DFT results

wurtzite Al0.67Sc0.33N with B on 16.7% of the cation sites, (0001) film at -1% biaxial strain, one quasi-random Al24Sc16B8N48 cell; LDA (remark: the same calculation in r2SCAN+rVV10 missed its lab check); electromechanical coupling kt² 16.7 %
Sc-doped wurtzite AlN with Sc on 50% of cation sites, fully relaxed Al24Sc24N48 supercell, one special quasi-random structure; r2SCAN (remark: the same calculation in r2SCAN+rVV10 missed its lab check); electromechanical coupling kt² 39.8 %
wurtzite Al0.75Sc0.25N with Ge on 6.25% of the cation sites and compensating vacancies on 2.08% of the cation sites, stress-free, one quasi-random Al32Sc12Ge3N48 cell; LDA (remark: the same calculation in r2SCAN+rVV10 missed its lab check); electromechanical coupling kt² 18.1 %
Zn and Ti co-doped wurtzite AlN (16.7% and 16.7% of cation sites, respectively), (0001) film, biaxial strain ε = -1%, one quasi-random cation arrangement in an Al32Zn8Ti8N48 cell; LDA (remark: the same calculation in r2SCAN+rVV10 missed its lab check); electromechanical coupling kt² 6.2 %
wurtzite GaN, (0001) film at -2% biaxial strain; r2SCAN (remark: not checked against measurements); electromechanical coupling kt² 0.7 %
wurtzite AlN with Be on 8.33% of the cation sites and Zr on 8.33% of the cation sites, stress-free, one quasi-random Al40Be4Zr4N48 cell; LDA (remark: the same calculation in r2SCAN+rVV10 missed its lab check); electromechanical coupling kt² 12.2 %
Y-doped wurtzite Al0.67Sc0.33N with Y on 16.7% of cation sites, (0001) film, biaxial strain ε = 0%, one quasi-random cation arrangement in an Al24Sc16Y8N48 cell; r2SCAN (remark: the same calculation in r2SCAN+rVV10 missed its lab check); electromechanical coupling kt² 25.2 %
Gd-doped wurtzite AlN with Gd on 33.3% of cation sites, (0001) film, biaxial strain ε = -3%, one quasi-random cation arrangement in an Al32Gd16N48 cell; r2SCAN (remark: the same calculation in r2SCAN+rVV10 missed its lab check); electromechanical coupling kt² 2.8 %